At the LDA level, the (110) surface of MoCoSi [F-43m] (7.8 Å film) shows a net magnetization of 0.00 μB/atom.
According to HSE06, the MgCN2(11-20) surface [P63/mmc] (8.1 Å thick) has an E_vac − E_CBM of 1.64 eV.
At the HSE06 level, the point defect Sb_P (3-fold site) in barium phosphide BaP3 [C2/m] (1 of 24 replaced) (remark: doubtful: it includes the strain energy of another functional's geometry) shows a substitution energy of 0.74 eV.
At the HSE06 level, the (100) surface of zirconium aluminum silicide ZrAl2Si [I4/mmm] (9.6 Å thick) (remark: doubtful: it includes the strain energy of another functional's geometry) shows a surface energy σ of 1.64 J/m^2.
At the PBEsol level, spinel Mg2VO4 shows an atomic volume of 10.3 Å³ per atom.
According to r2SCAN+rVV10, the (010) surface of Co2Pt6Ni intermetallic [Fmmm] (11.2 Å thick) (remark: doubtful: it includes the strain energy of another functional's geometry) has a surface energy σ of 2.11 J/m^2.
According to HSE06, NbPt6Ni2 intermetallic [C2/m] (remark: doubtful: it includes the strain energy of another functional's geometry) has a ΔHf of -0.37 eV per atom.
According to HSE06, the point defect Se_Cu in spinel GeCu2O4 (1 of 8 replaced) (remark: not the ground state) has a calculated widest DOS gap near the Fermi level EF of 2.030 eV, a calculated occupied-unoccupied gap of 2.030 eV and a largest atomic spin magnetic moment of 0.761 μB.
According to LDA, ordered Hg0.25Zn0.75Te [Pmn21] has a calculated widest DOS gap near the Fermi level EF of 0.488 eV and a calculated occupied-unoccupied gap of 0.488 eV.
At the SCAN+rVV10 level, the (100) surface of titanium vanadium tungsten nitride TiV2WN2 [Imm2] (3.9 Å thick) shows a density of states N(E) averaged over approximately EF ± 0.2 eV of 0.555 states/eV per atom.
According to r2SCAN, Ca2LaYIr2Zn2 [C2] has an atomic volume of 23.7 Å³ per atom.
According to r2SCAN+D3(BJ), the neutral point defect V_Mo (site 4 of 4) in ordered MoS1.5Se0.5 [R3m] (36 atoms/cell) has an average outward breathing displacement of the defect's nearest neighbours of -0.008 Å and a largest displacement of a host atom of 0.220 Å.
At the r2SCAN+D3(BJ)-ATM level, the CuGa2AsSe2(010) surface [Cmc21] (10.3 Å thick) shows a calculated Eg of 1.14 eV.
According to r2SCAN, Au7Ag2In2 intermetallic [C2/m] has a calculated Eg of 0.00 eV.
At the HSE06 level, the (10-10) surface of Y6AlTe2 [P-62m] (7.1 Å film) shows a density of states N(E) averaged over approximately EF ± 0.2 eV of 0.776 states/eV per atom.
At the PET-MAD-S 1.6+D3(BJ) (machine-learned potential) level, HfZrMo4O16 [C2/m] shows an atomic volume of 14.6 Å³ per atom.
According to LDA, the (110) surface of HfH2Se2 [C2/m] (13.2 Å film) has an E_vac − E_CBM of 5.40 eV.
According to SOGGA, the (100) surface of Mg2ScZn intermetallic [I4/mmm] (11.3 Å thick) (remark: doubtful) has a density of states N(E) averaged over approximately EF ± 0.2 eV of 0.773 states/eV per atom.
According to LDA, a sheet of InGaSeTe [P3m1] (3 layers) (remark: doubtful: the gap is so narrow that the bands may be crossed or inverted) has a calculated Eg of 0.04 eV.
At the HSE06 level, Lu3Ru2Ni intermetallic [P4/mmm] shows a density of states N(E) averaged over approximately EF ± 0.4 eV of 0.365 states/eV per atom.
At the HSE06 level, a thin film exposing the (001) face of Ta2Pt4Ni3 intermetallic (thickness: approx. 8 Å, indexing: ordered cell, substitution: Ru for outermost Ni) shows a density of states N(E) averaged over approximately EF ± 0.2 eV of 0.713 states/eV per atom.
At the HSE06 level, the point defect Mg_As (next to 3 Pd and 6 Y) in yttrium palladium arsenide YPdAs [P31m] (1 of 9 replaced) shows a calculated occupied-unoccupied gap of 0.000 eV.
According to HSE06, PbMgAsO4F [C2/c] has a ΔHf of -2.03 eV per atom.
According to r2SCAN, Hf substituting for Gd (site 2 of 2) in GdInO3 [P63cm] (1 in 6) (remark: doubtful) has a cell spin magnetic moment of 35.06 μB and a largest atomic spin magnetic moment of 6.935 μB.
At the MACE-MPA-0 (machine-learned potential) level, Bi substituting for Sn (site 1 of 3) in Sn3Si5 [Pm] (1 in 12) shows a substitution energy of 0.59 eV.
At the HSEsol level, the point defect Ru_Hf in scheelite-type HfGeO4 (1 of 4 replaced) shows a calculated occupied-unoccupied gap of 2.172 eV, a cell spin magnetic moment of 2 μB and a largest atomic spin magnetic moment of 1.368 μB.
At the r2SCAN+rVV10 level, a neutral Mo-on-Ta antisite (next to 6 Se) in TaMoSe3Te [Pmm2] (24-atom cell, from the pure elements) (remark: doubtful: the cell's symmetry or starting geometry may have kept it from a lower structure) shows an E_f of 0.61 eV.
According to r2SCAN, SrInClBr2 [P21/m] has a CBM effective mass of 0.98 m0.
At the PBEsol level, SrScCuTe3 [Cmcm] (remark: doubtful: the gap is so narrow that the bands may be crossed or inverted) shows a calculated Eg of 0.11 eV.
At the r2SCAN+SOC level, the neutral point defect V_C (next to 5 Hf and 1 Zr) in HfZrCN [P4mm] (relative to the pure elements, supercell of 48 atoms) (remark: doubtful: it includes the strain energy of another functional's geometry) shows an E_f of 2.10 eV.
At the r2SCAN level, the (100) surface of lithium silver chloride LiAg3Cl4 [I-42m] (14.5 Å thick) shows a calculated Eg of 2.24 eV.
At the r2SCAN+rVV10 level, a neutral Mg vacancy in MgCu5 [P6/mmm] (36-atom cell) shows a density of states N(E) averaged over approximately EF ± 0.4 eV of 0.315 states/eV per atom.